Relaxed structures from a DFT study of Mg on B's site next to a vacancy of N in BN (F-43m)

They can include metastable forms, forms that only their symmetry keeps from distorting, and reference structures, such as a clean host or a free molecule. Many lattices were held, and may come from another functional. Learned potentials proposed many of the starting structures, and made any amorphous part.

A supercell with the defect (107 B, 1 Mg and 107 N atoms, charge -1, net moment 1 μB), relaxed in HSE06:
215
Lattice="0 10.8294 0 -10.8294 0 0 0 0 10.8294" pbc="T T T"
B -10.822 0.005 0.005
B -9.018 1.805 -0.001
B -1.798 1.811 0.004
B -10.823 3.613 0.002
B -3.603 3.613 0.007
B -9.022 5.416 0.002
B -5.415 5.411 0.004
B -1.802 5.417 0.006
B -7.221 7.219 0.005
B -3.614 7.212 0.013
B -0.001 7.224 0.001
B -9.028 9.025 0
B -5.419 9.02 0.007
B -7.219 10.825 0.003
N -9.918 0.904 0.906
N -6.314 0.901 0.904
N -2.703 0.905 0.905
N -8.118 2.709 0.902
N -4.51 2.707 0.904
N -0.894 2.714 0.906
N -9.922 4.517 0.905
N -6.317 4.512 0.903
N -2.704 4.521 0.908
N -8.122 6.319 0.906
N -4.513 6.314 0.912
N -0.899 6.323 0.906
N -9.928 8.124 0.905
N -6.32 8.119 0.912
N -2.706 8.123 0.909
N -8.124 9.927 0.908
N -4.511 9.925 0.908
N -0.9 9.928 0.905
B -9.021 0.002 1.805
B -5.409 0 1.809
B -1.801 0.004 1.806
B -10.823 1.809 1.804
B -7.215 1.805 1.802
B -3.606 1.807 1.805
B -9.02 3.612 1.804
B -5.413 3.61 1.802
B -1.801 3.618 1.802
B -10.826 5.42 1.806
B -7.218 5.416 1.806
B -3.609 5.417 1.806
B -9.023 7.223 1.807
B -5.414 7.221 1.811
B -1.803 7.225 1.808
B -7.216 9.025 1.812
B -3.606 9.028 1.81
B 0.001 9.029 1.807
N -8.122 0.904 2.702
N -4.508 0.902 2.712
N -0.896 0.911 2.703
N -9.922 2.713 2.706
N -6.318 2.712 2.701
N -2.703 2.724 2.695
N -8.121 4.517 2.707
N -4.513 4.521 2.701
N -0.897 4.518 2.706
N -9.924 6.322 2.708
N -6.318 6.321 2.71
N -2.704 6.317 2.708
N -8.121 8.124 2.712
N -4.507 8.123 2.716
N -0.9 8.126 2.713
N -9.921 9.93 2.705
N -6.308 9.927 2.717
N -2.702 9.929 2.714
B -10.82 0.006 3.604
B -7.222 0.005 3.606
B -3.594 0.006 3.625
B -9.02 1.809 3.607
B -5.417 1.812 3.605
B -1.802 1.828 3.596
B -10.825 3.617 3.609
B -7.218 3.613 3.608
B -3.612 3.623 3.599
B -9.022 5.42 3.61
B -5.416 5.417 3.609
B -1.802 5.414 3.609
B -10.828 7.223 3.612
B -7.217 7.224 3.614
B -3.607 7.212 3.609
B -9.023 9.029 3.613
B -5.398 9.025 3.63
B -1.8 9.034 3.619
N -9.919 0.911 4.509
N -6.336 0.905 4.489
N -2.699 0.945 4.483
N -8.122 2.714 4.507
N -4.516 2.742 4.483
N -0.894 2.722 4.507
N -9.921 4.518 4.511
N -6.322 4.52 4.508
N -2.705 4.517 4.509
N -8.122 6.323 4.513
N -4.513 6.314 4.513
N -0.896 6.311 4.509
N -9.929 8.126 4.514
N -6.313 8.123 4.52
N -2.693 8.101 4.516
N -8.121 9.928 4.513
N -0.891 9.939 4.504
N -4.471 9.926 4.554
B -1.727 0.108 5.34
B -9.022 0.004 5.415
B -5.417 0.035 5.416
B -10.812 1.828 5.415
B -7.22 1.811 5.411
B -3.639 1.834 5.398
B -9.018 3.618 5.414
B -5.421 3.617 5.409
B -1.804 3.612 5.417
B -10.825 5.414 5.415
B -7.223 5.417 5.416
B -3.61 5.41 5.416
B -9.024 7.225 5.417
B -5.423 7.207 5.423
B -1.797 7.2 5.411
B -3.585 8.91 5.441
B -7.213 9.031 5.423
B -0.006 9.033 5.414
N -4.597 1.005 6.211
N -8.121 0.905 6.316
N -0.87 0.945 6.312
N -9.911 2.724 6.317
N -6.336 2.729 6.313
N -2.704 2.72 6.318
N -8.124 4.521 6.317
N -4.515 4.514 6.317
N -0.895 4.517 6.318
N -9.924 6.317 6.318
N -6.326 6.309 6.32
N -2.706 6.306 6.32
N -8.124 8.123 6.319
N -4.524 8.083 6.332
N -0.902 8.101 6.307
N -9.93 9.929 6.315
N -6.316 9.927 6.323
Mg -3.32 10.589 6.933
B -7.21 0 7.221
B -0.012 0.006 7.207
B -9.021 1.806 7.219
B -5.404 1.803 7.193
B -10.815 3.623 7.226
B -7.223 3.613 7.216
B -3.608 3.606 7.221
B -9.022 5.417 7.222
B -5.419 5.407 7.224
B -1.803 5.41 7.223
B -10.825 7.212 7.22
B -7.229 7.212 7.227
B -3.62 7.194 7.234
B -1.828 8.909 7.198
B -9.026 9.028 7.22
B -1.785 1.834 7.252
B -5.426 9.01 7.258
N -9.928 0.902 8.122
N -6.31 0.897 8.116
N -8.12 2.707 8.123
N -4.505 2.709 8.119
N -0.87 2.742 8.13
N -9.917 4.521 8.126
N -6.32 4.51 8.125
N -2.703 4.514 8.128
N -8.128 6.314 8.126
N -4.519 6.302 8.133
N -0.899 6.314 8.126
N -9.932 8.123 8.12
N -6.343 8.094 8.131
N -2.718 8.083 8.138
N -8.124 9.925 8.124
N -0.94 9.925 8.085
N -2.597 1.005 8.211
N -4.591 9.822 8.205
B -9.025 0 9.022
B -1.802 0.035 9.03
B -10.821 1.812 9.03
B -7.208 1.797 9.018
B -3.579 1.803 9.018
B -9.018 3.61 9.026
B -5.407 3.6 9.021
B -1.796 3.617 9.034
B -10.825 5.417 9.029
B -7.22 5.411 9.028
B -3.61 5.407 9.032
B -9.027 7.221 9.028
B -5.422 7.21 9.036
B -1.809 7.207 9.036
B -7.224 9.02 9.032
B -3.645 9.01 9.04
B -0.017 9.025 9.012
B -5.401 10.801 9.014
N -8.12 0.901 9.927
N -4.503 0.897 9.924
N -0.875 0.905 9.95
N -9.917 2.712 9.932
N -6.312 2.703 9.926
N -2.7 2.73 9.949
N -8.119 4.512 9.93
N -4.512 4.51 9.933
N -0.894 4.521 9.935
N -9.926 6.32 9.931
N -6.322 6.31 9.936
N -2.707 6.309 9.939
N -8.129 8.119 9.933
N -0.906 8.123 9.926
N -9.933 9.927 9.922
N -6.333 9.922 9.946
N -2.71 9.927 9.929
N -4.517 8.094 9.957
B -3.608 0 10.824
B -5.405 1.797 10.822
B -7.214 3.607 10.828
B -1.81 9.031 10.827
